Computed values

r²SCAN+rVV10 predicts that the ligand transfer O* + SF4 → O-SF3* + F*, which hands F to a top W atom (originally bonded to 5 O) on bare (001) surface of monoclinic WO3 (1.08 nm² cell) (remark: not checked against measurements; a higher saddle may lie on the way; a lower path may exist) has a forward activation barrier starting from the adsorbed reactant of 1.31 eV, a relative energy of the transition state, with the separated reactants as zero of 0.29 eV, a barrier height for the reverse reaction of 0.68 eV and a maximum energy climb along the reaction path, from any state to a later one of 1.31 eV.

rev-vdW-DF2//r²SCAN+rVV10 gives the reaction C3H7Cl2Si* + H2 → C3H8Cl2Si + H* at a full inhibitor layer of trichloro(propyl)silane (bound by Si(nPr)Cl3 + H* → SiC3H7Cl2* + HCl; 2.7 per nm²) on amorphous Al2O3 with 7.2 OH per nm² (1.11 nm² cell) (remark: r2SCAN+rVV10 missed its lab check on layers' densities and losses; a higher saddle may lie on the way; one patch of a glass that a learned potential made; other bonds change too; the slab has a lower form) an E_TS − E_IS, with the adsorbed state as initial state (IS) of 2.10 eV and a transition-state level, with the zero of energy at the separated reactants of 1.98 eV.

HSE06-D3(BJ)//r²SCAN+rVV10 with a ωB97M-V cluster correction predicts that the etch step (*O)2Si(CH3)2 + HF(g) + HF(g) → (*O)SiF(CH3)2 + *OH + HF(g) (HF breaking the Si-O back bond, with a second HF as the proton's relay) on non-crystalline SiO2 carrying 4.1 Si-CH3 moieties per nm² (at the Si that starts bonded to O at 1.64, O at 1.65, C at 1.84 and C at 1.85 Å, whose 1.65 Å bond breaks, 1.45 nm² cell) (remark: r2SCAN+rVV10 missed its lab check on barriers; may include the release of crowding strain; one patch of a glass that a learned potential made; one site of one small amorphous model) has an E(TS) − E(adsorbed reactants) of 1.04 eV, a transition-state energy minus the sum of the isolated reactant energies of 0.22 eV, a transition-state energy relative to the adsorbed products of 1.03 eV and an overall activation energy (maximum energy rise from any state to any later state, desorption included) of 1.08 eV.

rev-vdW-DF2//r²SCAN+rVV10 predicts that the reaction C4H9* + H2 → C4H10 + H* at a full inhibitor layer of butanethiol (bound by BuSH → C4H9* + S* + ½ H2; 2.7 per nm²) on bare W(110) slab (1.48 nm² cell) (remark: r2SCAN+rVV10 missed its lab check on layers' densities and losses; a higher saddle may lie on the way) has an E_TS − E_IS, with the adsorbed state as initial state (IS) of 0.16 eV, a transition-state level, with the zero of energy at the separated reactants of 0.08 eV and a largest barrier from a minimum on the path itself of 1.04 eV.

RPBE//r²SCAN+rVV10 predicts that the etch step (*Ge)2(*GeH)SiF + HF(g) + H2O(g) → (*Ge)2SiF2 + *GeH2 + H2O(g) (HF breaking the Si-Ge dimer bond, with H2O as the proton's relay; Ge in place of three of the site's Si neighbours) on silicon (100)-(2×1) with a single hydrogen on each dimer atom (1.18 nm² cell) (remark: r2SCAN+rVV10 missed its lab check on barriers; a higher saddle may lie on the way; a lower path may exist; the saddle covers only a later part of the step) has a forward activation barrier starting from the adsorbed reactant of 1.26 eV and a relative energy of the transition state, with the separated reactants as zero of 0.98 eV.

rev-vdW-DF2//r²SCAN+rVV10 gives the reaction O-H* + O-Zr(C5H5)(NMe2)2* → (O)2Zr(C5H5)(NMe2)* + HNMe2 (later ligand exchange; following O-H* + ZrCp(NMe2)3 → O-Zr(C5H5)(NMe2)2* + HNMe2; the grafted Zr is bonded to two O of the surface) on a-InGaZnO4 with 6.9 OH/nm² (1.16 nm² cell) (remark: r2SCAN+rVV10 missed its lab check on barriers; a higher saddle may lie on the way; may be largely strain; one patch of a glass that a learned potential made) an energy barrier of 0.82 eV, a barrier for the back reaction of the adsorbed products of 0.57 eV and an overall activation energy, largest rise from any state to a later one, with desorption included of 1.43 eV.

RPBE//r²SCAN+rVV10 predicts that the reaction NH3(g) → NH2* + H* (dissociative adsorption) at two bonded surface atoms (bare Ge and bare Ge) on hydrogen-passivated germanium (110) surface outside the reaction site (1.36 nm² cell) (remark: r2SCAN+rVV10 missed its lab check on barriers) has a surface reaction barrier from the adsorbed reactant, E_act of 1.59 eV, a ΔE‡ measured from the infinitely separated reactants of 1.00 eV and a reverse activation barrier E_a(rev) of 1.45 eV.

optB88-vdW//r²SCAN+rVV10 predicts that the reaction thiophene → C4H4S* (with its ring open) on bare Ru(0001) slab (1.01 nm² cell) (remark: r2SCAN+rVV10 missed its lab check on barriers) has an E_TS − E_IS, with the adsorbed state as initial state (IS) of 0.25 eV and a transition-state level, with the zero of energy at the separated reactants of -2.19 eV.

rev-vdW-DF2//r²SCAN+rVV10 predicts that the reaction C (second layer) + Si (top layer) → C (top layer) + Si (second layer) (direct exchange between the top two layers; the two bonded atoms swap places directly, with no adatom or vacancy to help) on H-terminated Si(001)-(2×1) (2.36 nm² cell) (remark: not checked against measurements; a spin crossing wasn't calculated; a structure isn't fully relaxed; its electronic state is in doubt) has an energy barrier of 2.78 eV and a reverse activation barrier E_a(rev) of 3.16 eV.

rev-vdW-DF2 on r²SCAN+rVV10 geometries predicts that the reaction Sr-O + H2O → Sr-OH + H-O of one molecule with one Sr-O bond in non-crystalline SrTiO3 (at one 2.63 Å bond picked for a low transition state, with the attacked Sr bonded to 7 O, and the leaving O to 1 Ti and 3 Sr at angles of 90°, 118° and 145° to the bond) (remark: barely checked against measurements; a learned potential made the glass; other bonds change too; probably about 0.2 eV too low, to judge by coupled cluster on molecules; the search is unsure in glasses with a metal; next to no barrier is left with zero-point energy; the attacked bond doesn't fully break) has an activation energy E_a from the lowest-energy pre-reaction state at the bond of 0.04 eV.

r²SCAN+rVV10 gives the etch step (*Ge)(*GeH)(*Si)SiH + H(g) → (*GeH)(*Si)SiH2 + *Ge• (H• breaking the Si-Ge back bond, from the Si side) on Si0.5Ge0.5(100)-(2×1), with one H on each dimer atom (at a site with one Si that starts bonded to H at 1.49, Si at 2.36, Ge at 2.40 and Ge at 2.45 Å, whose 2.40 Å bond breaks, 1.22 nm² cell) (remark: this method missed its lab check on barriers; no saddle was found; one random arrangement of the alloy; semilocal DFT tends to lower or remove radicals' barriers) an activation energy relative to the start of the reaction path of 0.00 eV.

optB88-vdW//r²SCAN+rVV10 gives the reaction MoCp2H2 → MoH(C5H5)2* + H* (MoCp2H2 = bis(cyclopentadienyl)dihydridomolybdenum) on bare Mo(110) slab (1.12 nm² cell) (remark: r2SCAN+rVV10 missed its lab check on barriers; a lower path may exist; the adsorbed molecule has a nearly broken bond; the saddle may be that of another motion) an E_TS − E_IS, with the adsorbed state as initial state (IS) of 0.29 eV.

r²SCAN+rVV10 gives the reaction N-H* + Mo(NtBu)2(NMe2)2 → N-Mo(NtBu)2(NMe2)* + HNMe2 (Mo(NtBu)2(NMe2)2 = bis(tert-butylimido)bis(dimethylamido)molybdenum) at a full inhibitor layer of butanal (bound by butanal → C4H8O*; 0.9 per nm²) on amorphous Si3N4 with 4.3 NH2 and 4.3 NH per 100 Å² of surface (1.16 nm² cell) (remark: not checked against measurements; crowded by its periodic images; its edge-sharing tetrahedra may be unusually reactive; one patch of a glass that a learned potential made; the slab has a lower form) an E_TS − E_IS, with the adsorbed state as initial state (IS) of 0.87 eV.

r²SCAN+rVV10 gives the reaction Ru(EtCp)* + H2 → RuH* + EtCpH on amorphous Ta2O5 surface with 4.7 OH groups per nm² after bis(ethylcyclopentadienyl)ruthenium reacts with O-H* to form O-Ru(EtCp)* and release ethylcyclopentadiene (1.27 nm² cell) (remark: not checked against measurements; a lower path may exist; one patch of a glass that a learned potential made; the adsorbed molecule has a nearly broken bond; the saddle covers only part of the step; the slab has a lower form) an E_TS − E_IS, with the adsorbed state as initial state (IS) of 1.35 eV.

optB88-vdW//r²SCAN+rVV10 predicts that the reaction MoOF5* + H2 → MoHF5(OH)* on amorphous HfO2 with 6.7 OH per nm², carrying the product of MoF6 → MoF5* + F* (with one of the surface's O pulled off it and onto the Mo in the product's settled form) (1.19 nm² cell) (remark: not checked against measurements; one patch of a glass that a learned potential made; the precursor's own reaction is doubtful) has an E_TS − E_IS, with the adsorbed state as initial state (IS) of 2.11 eV, a transition-state level, with the zero of energy at the separated reactants of 2.02 eV and a final-state energy with products adsorbed, relative to reactants at infinite separation of 1.08 eV.

r²SCAN+rVV10 predicts that the reaction N-H* + AlMe3 → N-AlMe2* + CH4 (first ligand exchange) on AlN(10-10) surface terminated by one NH2 per top-layer Al and one H per top-layer N (0.93 nm² cell) (remark: this method missed its lab check on barriers; a higher saddle may lie on the way; other bonds change too) has a surface reaction barrier from the adsorbed reactant, E_act of 1.10 eV, a ΔE‡ measured from the infinitely separated reactants of -0.37 eV and a barrier for the back reaction of the adsorbed products of 0.84 eV.

rev-vdW-DF2//r²SCAN+rVV10 gives the reaction Te (adatom) + As (top layer) → Te (top layer) + As (adatom) (an adatom's exchange into the top layer) on clean (110) surface of GaAs (1.35 nm² cell) (remark: not checked against measurements; a spin crossing wasn't calculated; its electronic state is in doubt) an energy barrier of 1.03 eV and a reverse activation barrier E_a(rev) of 0.96 eV.

optB88-vdW//r²SCAN+rVV10 gives the reaction C4H9S* → C4H8 + S* + H* at a full inhibitor layer of butanethiol (bound by BuSH + OH* → C4H9S* + H2O; 3.0 per nm²) on hydroxylated m-ZrO2(-111) with 4.5 bridging OH/nm² (1.33 nm² cell) (remark: r2SCAN+rVV10 missed its lab check on layers' densities and losses) an energy barrier of 2.31 eV, a reaction energy excluding product desorption of 1.78 eV, a reaction energy including product desorption of 2.47 eV and a ΔE_des (gaseous product) of 0.69 eV.

RPBE//r²SCAN+rVV10 gives the reaction SiPh(OMe)3 → SiPh(OMe)2* + OMe* (SiPh(OMe)3 = trimethoxy(phenyl)silane) on clean TiN(100) (1.16 nm² cell) (remark: r2SCAN+rVV10 missed its lab check on barriers; crowded by its periodic images) an E_TS − E_IS, with the adsorbed state as initial state (IS) of 0.70 eV and a transition-state level, with the zero of energy at the separated reactants of 1.54 eV.

RPBE//r²SCAN+rVV10 predicts that the reaction SiH4(g) → SiH3* + H* (dissociative adsorption; SiH3 goes to the Ga adatom and H to the N rest atom) at an adatom and the nearest rest atom (bare Ga and bare N) on clean GaN(000-1)-(2×2) with Ga adatoms (1.05 nm² cell) (remark: r2SCAN+rVV10 missed its lab check on barriers; a lower path may exist) has a surface reaction barrier from the adsorbed reactant, E_act of 0.23 eV, a ΔE‡ measured from the infinitely separated reactants of 0.28 eV, a reverse activation barrier E_a(rev) of 2.89 eV and an overall barrier height, largest energy difference between any state and a later, higher one of 0.28 eV.

PBE0-D3(BJ) on r²SCAN+rVV10 geometries gives the reaction Si-Si + NH3 → Si-NH2 + H-Si of one molecule with one Si-Si bond in hydrogenated a-Si containing 10 atomic percent hydrogen (represented by H12Si108) (at one 2.37 Å bond picked as typical, with the attacked Si bonded to 4 Si, and the leaving Si to 4 Si at angles of 90°, 96° and 116° to the bond) (remark: barely checked against measurements; a learned potential made the glass; other bonds change too; probably about 0.2 eV too low, to judge by coupled cluster on molecules; the highest of 2 saddles; includes the molecule's move from another atom, where it may react more easily) an activation energy E_a from the lowest-energy pre-reaction state at the bond of 0.75 eV.

rev-vdW-DF2//r²SCAN+rVV10 gives the reaction NH3(g) + CH3* → NH2* + CH4(g) (exchange with a surface group; the molecule's H atom bonds to the surface group's C atom, and the rest of the molecule stays on the surface) at a surface In atom next to Ga on otherwise H-covered GaN(0001) (H on three top atoms in four, a neighbouring Ga bears H, 1.05 nm² cell) (remark: not checked against measurements) a surface reaction barrier from the adsorbed reactant, E_act of 1.43 eV, a ΔE‡ measured from the infinitely separated reactants of -0.25 eV and a barrier for the back reaction of the adsorbed products of 0.81 eV.

rev-vdW-DF2 on r²SCAN+rVV10 geometries predicts that the reaction Si-O + H2O → Si-OH + H-O of one molecule with one Si-O bond in non-crystalline Y2Si2O7 (at one 1.66 Å bond picked as typical, with the attacked Si bonded to 4 O, and the leaving O to 1 Si and 2 Y at angles of 99° and 126° to the bond) (remark: barely checked against measurements; a learned potential made the glass; other bonds change too; probably about 0.2 eV too low, to judge by coupled cluster on molecules; the search is unsure in glasses with a metal; includes the molecule's move from another atom, where it may react more easily; a higher saddle may lie on the way) has an activation energy E_a from the lowest-energy pre-reaction state at the bond of 0.64 eV.